intermetallic Ag2Al(010) surface (space group P21/m, No. 11), 6.0 Å film; r2SCAN; N(E) within ~0.2 eV of EF 0.286 states/eV per atom
intermetallic Fe8Al3(10-11) surface (space group R-3m, No. 166), 3.4 Å film; r2SCAN; N(E) within ~0.2 eV of EF 0.661 states/eV per atom; spin polarisation near the Fermi level -33.82 %; maximum local spin moment 2.944 Bohr magnetons
intermetallic Sc3Au2Cu(101) surface (space group P4/mmm, No. 123), 12.6 Å film; HSE12; N(E) within ~0.2 eV of EF 0.367 states/eV per atom
Co8Sn (space group I4/mmm), (100) surface, 11.3 Å film; PBEsol; N(E) within ~0.2 eV of EF 1.149 states/eV per atom; spin polarisation near the Fermi level -65.88 %; maximum local spin moment 1.790 Bohr magnetons
intermetallic AgAu3Sn(110) surface (space group C2/c, No. 15), 9.1 Å film; OFR2; N(E) within ~0.2 eV of EF 0.263 states/eV per atom
intermetallic Mg3Y2Au4(10-10) surface (space group P-3m1, No. 164), 8.2 Å film; HSE06 (remark: doubtful); N(E) within ~0.2 eV of EF 0.478 states/eV per atom
intermetallic TiCuAl2(11-20) surface (space group R-3m, No. 166), 5.6 Å film; HISS; N(E) within ~0.2 eV of EF 0.355 states/eV per atom
intermetallic TiNb2Ru3(10-10) surface (space group P-3m1, No. 164), 11.4 Å film; HISS; N(E) within ~0.2 eV of EF 0.504 states/eV per atom